First-principles data

According to ωB97M-V/C-PCM//B3LYP-D4, the aqueous cleavage of the Si-O bond of SiH2(OSiH3)-OSiH3 (a cluster model of hydrogen silsesquioxane) by acid hydrolysis with H3O⁺ (3 further explicit waters, etchant at 1 mol/L, associative path) (remark: this method missed its lab check; probably too high, as the hydronium must stay beside the bond) has a Gibbs free energy barrier at 25 °C (largest rise from the reactants or any preceding minimum) of 81.4 kJ mol⁻¹ and a lg(k/s⁻¹) per bond from Eyring theory at 25 °C and c(etchant) = 1 mol/L of -1.5.

At the ωB97M-V//ωB97X-D3(BJ) level, the gas-phase electron-impact dissociative ionization e + SiCl(SH) → SiCl⁺ + SH + 2e (remark: not checked against measurements) shows a thermochemical threshold Eth(0 K) of 10.83 eV.

At the r²SCAN-D4/SMD//B3LYP-D4 level, the aqueous cleavage of the Si-N bond of Si(NH2)2F-NHSiH3 (a cluster model of silicon nitride) by F⁻ (2 further explicit waters, etchant at 1 mol/L, associative path) (remark: this method missed its lab check; in ωB97M-V/SMD it lies below a neighboring minimum, so is no barrier from that side) shows a ΔG_TS4 relative to the sum of the isolated reactants (H transfer, T = 25 °C) of 35.8 kJ mol⁻¹.

According to transition-state theory on r²SCAN+rVV10, the etch step F2(g) → F (on a further Si) + F (on a further Si and its neighbour Si), with the surface's Si-Si parted (the first reaction of F2 near the C-Si dimer bond of (*Si)2(*SiF)CF; C in place of the reacting Si atom) on Si(100)-(2×1):F with one F per dimer atom (1.18 nm² cell) (remark: this method missed its lab check on barriers; another bond may react more easily) has a log10 of the reaction rate per free site in s⁻¹ from the gas phase at 1 Torr and 600 °C of 4.6.

At the scalar-relativistic r²SCAN level, the Co–I pair (neutral atoms, isolated) (lowest electronic state found, classical scattering by the repulsive part of the potential, by centre-of-mass energy) (remark: not checked against measurements) shows a σm at 100 eV of 4.37 Å², a σm at 300 eV of 2.79 Å², a σm at 1000 eV of 1.52 Å² and a σm at 3000 eV of 0.805 Å².

At the DFT-PBEsol level, Y on Ni's site in B2 NiAl (Pm-3m) (remark: not checked against measurements) shows a change in defect formation energy at -1.5% volumetric strain under hydrostatic deformation of 339 meV, a change in defect formation energy at +1.5% volumetric strain under hydrostatic deformation of -331 meV, a change in defect formation energy at -2% biaxial strain in the (001) plane of 225 meV, a change in defect formation energy at +2% biaxial strain in the (001) plane of -410 meV, a change in defect formation energy at -1% strain under uniaxial stress along [100] of 37 meV and a change in defect formation energy at +1% strain under uniaxial stress along [100] of -57 meV.

At the PBE0-D3(BJ) on r²SCAN+rVV10 geometries level, the reaction Ga-O + HF → Ga-F + H-O of one molecule with one Ga-O bond in InGaZnO4 (amorphous) (at one 1.92 Å bond picked as typical, with the attacked Ga bonded to 5 O, and the leaving O to 1 Ga, 2 Zn and 1 In at angles of 102°, 105° and 109° to the bond) (remark: the same calculation in r2SCAN+rVV10 missed its lab check on reaction energies; a learned potential made the glass; other bonds change too; the search is unsure in glasses with a metal; the molecule falls apart with no barrier; the attacked bond doesn't fully break; includes a lasting rearrangement of the glass) shows a reaction energy relative to the gas-phase molecule and the pristine glass (negative = exothermic) of -0.44 eV.

According to transition-state theory on optB88-vdW//r²SCAN+rVV10, (cyclopentadienyl)tris(dimethylamido)hafnium adsorbed on a full inhibitor layer of 2,2,6,6-tetramethyl-3,5-heptanedione (enol) (bound by Hthd + OH* → C11H19O2* + H2O; 1.4 per nm²), less one molecule per cell, on amorphous SiO2 with 4.1 OH per nm² (1.45 nm² cell, gas at 10 Pa) (remark: not checked against measurements; one patch of a glass that a learned potential made; the slab has a lower form; with estimated vibrations) has a log10 θ_mol,eq (fractional, non-reactive) at 250 °C of -3.3.

At the DFT-r2SCAN level, a Ca interstitial defect (Ca_i) in alpha-aluminum(III) oxide (R-3c, no. 167) (in the lowest form on its migration path) (remark: not checked against measurements) shows a lowest principal elastic dipole moment at charge +2 and EF = Ev (positive sign: defect expands the lattice) of 23.8 eV, a middle eigenvalue of the elastic dipole tensor, charge state +2, EF at the valence band maximum (positive for lattice expansion) of 29.9 eV and a largest principal value of the elastic dipole tensor in charge state +2 with the Fermi level at the VBM (positive for lattice expansion) of 54.8 eV.

According to ωB97M-V//ωB97X-D3(BJ), dissociative electron capture by CoI to give Co + I⁻ in the gas phase (remark: not checked against measurements) has a thermochemical threshold Eth(0 K) of 0.01 eV.

According to LAK on r²SCAN geometries, antimony-doped 4H-SiC (P6_3mc) containing 1.0×10²¹ cm⁻³ of substitutional Sb_C (2.08% of that sublattice) (periodic array of neutral dopants, site beside 4 Si (hexagonal), at the undoped r2SCAN lattice, site symmetry 3m, no spin-orbit coupling) (remark: not checked against measurements; another form is close in energy, and other methods may prefer it) has a change in VBM energy due to doping, with the host atom cores as reference of 0.289 eV, a spectral weight retained by the valence band edge of 59 % and an antimony character of the valence band edge of 22 %.

At the DFT-r2SCAN level, the asymmetric 21.8° grain boundary (1 -5 3)/(1 -17 5) (Σ21) in fcc Al shows a radius of the largest sphere containing no nuclei of 2.25 angstrom.

At the r²SCAN ΔSCF on r²SCAN+rVV10 geometries level, a Mg atom (bonded to 3 O of the surface) of the adsorbed product of the step O-H* + O-Mg(C5H5)* → (O)2Mg* + CpH (earlier: MgCp2 binds at O-H and loses Cp as CpH) on hydroxylated MgO(111) surface with 13.1 bridging OH groups per nm² (coverage 1.09 per nm²) (remark: its lab check passed, but had no case like this; the product may have lower forms) shows a Mg 2p3/2 relative binding energy (substrate line set to zero) of 1.71 eV, a ΔBE_initial(Mg 2p3/2) vs. substrate peak of 1.45 eV and a final-state relaxation term in BE(Mg 2p3/2) − BE(substrate Mg 2p3/2) of 0.26 eV.

At the r²SCAN+rVV10 level, Hf(NMe2)4 adsorbed on amorphous HfO2 with 6.7 F per nm² (coverage 0.84 per nm², intact) (remark: one small patch, and a learned potential made the glass; the surface is metastable, as it has a lower form) shows a slab deformation energy of 0.65 eV, a deformation energy of the adsorbate of 1.23 eV, an interaction energy of the deformed adsorbate and surface of -4.77 eV and a non-local van der Waals contribution to the adsorption energy of -1.02 eV.

At the r²SCAN with half a core hole level, the O atom (of those within 4 Å) whose 1s level changes most at an O vacancy (charge +2) in a-InGaO (In:Ga = 3:1) (remark: such values missed their lab check; a learned potential made the glass; some sites include a lasting rearrangement of the glass) shows an O K-edge XAS onset shift vs. the same atom without the defect (mean of the 5 sites with 2 In and 1 Ga nearest neighbors) of -0.22 eV, an O K-edge XAS onset shift vs. the same atom without the defect (mean of the 4 sites with 3 In and 1 Ga nearest neighbors) of -0.06 eV, a shift of the onset of the O K-edge absorption (relative to the same atom without the defect, mean over the 4 sites where it's bonded to 4 In) of -0.16 eV, a shift in the centre of gravity of the O K-edge absorption with respect to the same atom in the absence of the defect, mean across 16 sites of -0.12 eV, an O K-edge absorption centroid shift relative to the same atom without the defect, minimum over 16 sites of -0.45 eV and a ΔE_centroid (O K-edge XAS, same atom with defect minus without, max over 16 sites) of 0.35 eV.

According to scalar-relativistic r²SCAN, the Cu–As pair (neutral atoms, isolated) (lowest electronic state found, spin-unrestricted) has a number of excess majority-spin electrons at a distance of 1.2 Å of 2, a number of excess majority-spin electrons at a distance of 1.3 Å of 2, a number of excess majority-spin electrons at a distance of 1.4 Å of 2, a number of excess majority-spin electrons at a distance of 1.5 Å of 2, a number of excess majority-spin electrons at a distance of 1.6 Å of 2 and a number of excess majority-spin electrons at a distance of 1.8 Å of 2.

At the r²SCAN-D4//ωB97X-D3(BJ) level, the gas-phase oxidative addition Rh(EtCp) + H2 → RhH2(EtCp) (remark: the same calculation in ωB97M-V missed its lab check on transition metals' reaction enthalpies) shows a H(products) − H(reactants) at 298 K of -153.5 kJ mol⁻¹.

According to HSE06 + Boltzmann transport with a constant mean free path, Zr3In (Pm-3m) (r2SCAN structure) (remark: the same calculation in r2SCAN missed its lab check) has a 295 K Hall concentration (unsigned, from the mean Hall coefficient) of 1.52 ×10²² cm⁻³ and a Hall mobility at 295 K normalized to a 1 nm mean free path of 2.76 cm²/(V s).

At the harmonic transition-state theory on RPBE//rev-vdW-DF2 level, the loss of one H atom from adsorbed NH2NH to the Ru(0001) surface, leaving NHNH* and H* shows a log10 k_fwd (s⁻¹) at 200 °C of 2.4, a log10 k_fwd (s⁻¹) at 300 °C of 4.4, a log10 k_fwd (s⁻¹) at 400 °C of 5.8 and a log10 of the reverse rate constant in s⁻¹ at 300 °C, per site at unit coverages of 3.2.

At the r²SCAN+rVV10 level, the band of the O-H stretch of OH bonded to three In (one mode per cell) at the reacting site before the step O-H* + MoO2Cl2 → O-MoO2Cl* + HCl on hydroxyl-bearing (111) face of In2O3 (bixbyite structure) with 3.4 OH per nm² in bridging sites (1.8 nm² cell) (remark: not checked against measurements) shows an IR intensity per cell from the dynamic dipole normal to the surface of 16 km/mol.

At the r²SCAN-D4//ωB97X-D3(BJ) level, the gas-phase ion-pair formation e⁻ + RhMe(CO)3 → Rh(CO)3⁺ + CH3⁻ + e⁻ (remark: not checked against measurements) shows a thermochemical threshold Eth(0 K) of 10.06 eV.

According to scalar-relativistic r²SCAN, the Cd–Hf pair (neutral atoms, isolated) (lowest electronic state found, the interaction energy over the bare nuclei's repulsion) (remark: not checked against measurements; lacks spin-orbit coupling, which matters here) has a Coulomb screening factor for atoms 1.1 Å apart of 0.00354, a Coulomb screening factor for atoms 1.2 Å apart of 0.00252, a Coulomb screening factor for atoms 1.3 Å apart of 0.00180, a Coulomb screening factor for atoms 1.4 Å apart of 0.00129, a Coulomb screening factor for atoms 1.5 Å apart of 0.000930 and a Coulomb screening factor for atoms 1.6 Å apart of 0.000672.

At the LC-ωPBE-D3(BJ)/SMD//B3LYP-D4 level, the aqueous oxidation of the Ge-H bond of GeH3-H by HO2⁻ (3 further explicit waters, etchant at 1 mol/L, one-step oxidation) (remark: this method missed its lab check) shows a complexation free energy at 25 °C (reactant complex minus separated reactants) of 15.8 kJ mol⁻¹, a Gibbs energy of the transition state relative to the separated reactants (Ge-O forms, H-O forms, Ge-H breaks, O-O breaks and H transfer, 25 °C) of 163.2 kJ/mol and a Gibbs free energy of the product complex relative to the separated reactants at 25 °C of -341.8 kJ mol⁻¹.

According to r²SCAN + spin-orbit coupling, LiNi2Sn (Fm-3m) (r2SCAN structure) (remark: the lattice has imaginary phonons at 295 K in one or more functionals) has a ρλ at constant λ of 7.37 ×10⁻¹⁶ Ω m².

According to PBEsol on r²SCAN geometries, the recoil ejection of CuCl from the surface of initially bare Cu(110), then modified (added Cl: 1.4 per nm²) (kick along the outward normal to the group CuCl as a whole with ligands that it shared with its neighbours, which has 7 Cu-Cu and 1 Cl-Cu bonds to the surface and whose Cu lies 1.83 Å below the highest atom, 0.72 nm² cell at 0 K) (remark: the same calculation in r2SCAN missed its lab check on differences between elements' cohesive energies) has an energy to remove a neutral CuCl fragment to infinity without any relaxation of 4.48 eV.

At the PBEsol + Boltzmann transport level, L12 Al3Lu (Pm-3m, no. 221) (remark: the same calculation in r2SCAN missed its lab check) shows a carrier mean free path of the electrons at 295 K, as the ρλ product over the electron-phonon resistivity of 17.1 nm and a λe (current-weighted, T = 295 K) of 18.6 nm.

At the RPA@PBEsol//r²SCAN+rVV10 level, NH3 adsorbed at the bare (100) face of cubic TaN, distorted (coverage 0.65 per nm², intact) (remark: not checked against measurements; the thin slab distorts; the surface is metastable, as it has a lower form) shows an E_ads (negative for stable adsorption) of -1.25 eV.

At the optB88-vdW//rev-vdW-DF2 level, CH3CCH3* → CH3CCH2* + H* on the Si-terminated C54-TiSi2(111) surface (remark: the same calculation in rev-vdW-DF2 missed its lab check) shows a forward barrier Ea,fwd, referenced to the adsorbed reactant of 0.48 eV.

According to optB88-vdW//rev-vdW-DF2, CH3NC(CH3)N surface species on a RuAl(100) slab with aluminum termination (remark: the same calculation in rev-vdW-DF2 missed its lab check; the program warned about an electronic state) has a formation energy taking CH4(g), NH3(g) and H2(g) as reference states of 1.59 eV.

According to DFT-r2SCAN, interstitial O2 in a-Ga2O3 (at a site beside a void where it rests at charge 0 as a triplet O2 molecule, with O bonded to no metal, and O bonded to no metal, Fermi level at the conduction band minimum, against O2 gas) (remark: a learned potential made the glass; not checked against measurements, and a related check on crystals missed; without dispersion; one site in one model) has a defect formation energy E^f[X^q] for q = 0 of 0.26 eV, a defect formation energy E^f[X^q] for q = -1 of -0.71 eV and a defect formation energy E^f[X^q] for q = -2 of -1.61 eV.

At the DD-RSH-CAM level, Hf on Al's site in wurtzite AlN (P63mc) (remark: a lower state may be missing; a further charge may be stable; this method missed its lab check) shows an upper limit of the stable charge-state range of 1 e.

According to transition-state theory on optB88-vdW//r²SCAN+rVV10, MoO2Cl2 adsorbed on a full inhibitor layer of butylphosphonic acid (bound by BuPO3H2 + OH* → PC4H10O3* + H2O; 3.4 per nm²), less one molecule per cell, on amorphous MoO3 with 4.1 OH/nm² (model of the native oxide on Mo) (1.46 nm² cell, gas at 10 Pa) (remark: not checked against measurements; one patch of a glass that a learned potential made; the reference layer relaxed to a lower form; with estimated vibrations) has a log10 θ_mol,eq (fractional, non-reactive) at 400 °C of -8.2.